Q: What does HISS give for the Mg₅Rh₄Ga₂ (001) surface in P1̄, #2 (22.4-Å-thick slab)?
A: The N(E) within ~0.2 eV of EF is 0.262 states/eV per atom.

Task: estimate the AM05 result for a slab cut parallel to the (100) plane of Y₂RhSi₂ (≈13-Å-thick layer with the outermost Y substituted by La, indices in the ordered crystal's lattice basis).
Answer: N(E) within ~0.2 eV of EF 0.650 states/eV per atom

Q: What does HLE17 give for La₂Sc₂Sb₂P in I4/mmm, #139?
A: The N(E) within ~0.2 eV of EF is 2.359 states/eV per atom.

Task: estimate the PBEsol result for the (0001) surface of Fe3As in P63/mmc (4.2 Å film).
Answer: N(E) within ~0.2 eV of EF 0.749 states/eV per atom, spin polarization P close to the Fermi level 2.37 % and largest on-site spin moment 2.173 μ_B

Task: estimate the r2SCAN+SOC result for the LaBi₃ (100) surface in I4/mmm, #139 (9.4-Å-thick slab).
Answer: N(E) within ~0.2 eV of EF 0.680 states/eV per atom

Task: estimate the HSE06 result for a slab cut parallel to the (101̄0) plane of MgLaCu₂ (thickness ≈ 8 Å).
Answer: N(E) within ~0.2 eV of EF 0.585 states/eV per atom

Q: What does HSE06 give for a slab cut parallel to the (101) plane of ZrTiAg (approx. thickness 10 Å, Li instead of the outermost Ag)?
A: The N(E) within ~0.2 eV of EF is 0.474 states/eV per atom, the spin polarization P close to the Fermi level is 31.66 % and the largest on-site spin moment is 1.320 μ_B.

Q: What does r2SCAN give for the (001) surface of Pd6Au2Ag in C2/m (7.9 Å film)?
A: The N(E) within ~0.2 eV of EF is 1.120 states/eV per atom.

Q: What does LDA give for the (110) surface of half-Heusler MgPdSb in F-43m (6.6 Å film)?
A: The N(E) within ~0.2 eV of EF is 0.625 states/eV per atom.

Task: estimate the HSE06 result for the Sc₂ZrCo₃ (101) surface in P4/mmm, #123 (11.8-Å-thick slab).
Answer: N(E) within ~0.2 eV of EF 0.352 states/eV per atom, spin polarization P close to the Fermi level 25.72 % and largest on-site spin moment 1.641 μ_B

Task: estimate the SCAN+rVV10 result for the NiAs-type palladium monotelluride (101̄0) surface (14.4-Å-thick slab).
Answer: N(E) within ~0.2 eV of EF 0.445 states/eV per atom

Q: What does PBEsol give for the (11-20) surface of VGaO2 in R-3m (5.5 Å film)?
A: The N(E) within ~0.2 eV of EF is 0.393 states/eV per atom.

Q: What does r2SCAN give for a (101) film of V8Pt (about 11 Å thick ({310} on the underlying cubic axes))?
A: The N(E) within ~0.2 eV of EF is 1.022 states/eV per atom.

Q: What does MGGAC give for the (11-20) surface of TiAuAl in P63/mmc (6.6 Å film)?
A: The N(E) within ~0.2 eV of EF is 0.993 states/eV per atom.

Task: estimate the r2SCAN result for a (100) slab of iron monoboride (FeB) in Cmcm, #63 (7.1-Å-thick slab).
Answer: N(E) within ~0.2 eV of EF 0.470 states/eV per atom, spin polarization P close to the Fermi level -39.71 % and largest on-site spin moment 2.374 μ_B

Q: What does r2SCAN+SOC give for the (110) surface of HfTi4C5 in C2/m (8.8 Å film)?
A: The N(E) within ~0.2 eV of EF is 0.189 states/eV per atom.

Q: What does LDA give for the TiPtPdAu (100) surface in I4̄m2, #119 (7.9-Å-thick slab)?
A: The N(E) within ~0.2 eV of EF is 0.974 states/eV per atom.

Task: estimate the rev-vdW-DF2 result for the In₃Se (112̄0) surface in R3̄m, #166 (9.8-Å-thick slab).
Answer: N(E) within ~0.2 eV of EF 0.422 states/eV per atom

Task: estimate the HISS result for the Sr₃PdP₄ (010) surface in Immm, #71 (13.6-Å-thick slab).
Answer: N(E) within ~0.2 eV of EF 0.256 states/eV per atom

Task: estimate the r2SCAN result for the Sr₂LaAg₆ (101̄0) surface in P6/mmm, #191 (7.1-Å-thick slab) (remark: doubtful).
Answer: N(E) within ~0.2 eV of EF 0.540 states/eV per atom

Task: estimate the r2SCAN result for La₂PdAgGe₂ in P6̄m2, #187.
Answer: N(E) within ~0.2 eV of EF 0.527 states/eV per atom

Task: estimate the r2SCAN+D3(BJ)-ATM result for the V₅S₄ (101) surface in I4/m, #87 (11.8-Å-thick slab).
Answer: N(E) within ~0.2 eV of EF 0.624 states/eV per atom

Task: estimate the PBEsol result for the CaMg₄Au₂ (001) surface in P4₂/mnm, #136 (8.9-Å-thick slab).
Answer: N(E) within ~0.2 eV of EF 0.358 states/eV per atom

Q: What does PBEsol give for the Hf₄MoPd₃ (110) surface in P4/mmm, #123 (4.6-Å-thick slab)?
A: The N(E) within ~0.2 eV of EF is 1.035 states/eV per atom.

Q: What does EV93 give for Ir₂Rh in I4/mmm, #139?
A: The N(E) within ~0.2 eV of EF is 1.023 states/eV per atom and the average electron speed at the Fermi level is 6.008 10⁵ m/s.

Task: estimate the PBEsol result for Sr2RhGa6 in P-3m1.
Answer: N(E) within ~0.2 eV of EF 0.457 states/eV per atom

Task: estimate the PBEsol result for a slab cut parallel to the (110) plane of Sc₂HfCu (thickness ≈ 9 Å, indices referred to the ordered cell).
Answer: N(E) within ~0.2 eV of EF 1.192 states/eV per atom

Task: estimate the HISS result for a (001) slab of cobalt monogermanide (CoGe) in Pnma, #62 (12.1-Å-thick slab).
Answer: N(E) within ~0.2 eV of EF 0.320 states/eV per atom

Q: What does HSE06 give for the Ta₃Ru₄Al (112̄0) surface in R3̄m, #166 (8.7-Å-thick slab)?
A: The N(E) within ~0.2 eV of EF is 0.351 states/eV per atom.

Q: What does r2SCAN give for the (10-10) surface of MgYAu2 in P63/mmc (8.0 Å film) (remark: doubtful)?
A: The N(E) within ~0.2 eV of EF is 0.652 states/eV per atom.

Q: What does SOGGA give for the TiNbVIr (110) surface in F4̄3m, #216 (10.9-Å-thick slab)?
A: The N(E) within ~0.2 eV of EF is 0.955 states/eV per atom.

Task: estimate the PBEsol result for the (11-20) surface of CaIn2 in P63/mmc (7.3 Å film) (remark: doubtful: the cells may differ in a second way, such as a distortion that only some of them made, so their differences needn't come from the stated change).
Answer: N(E) within ~0.2 eV of EF 0.612 states/eV per atom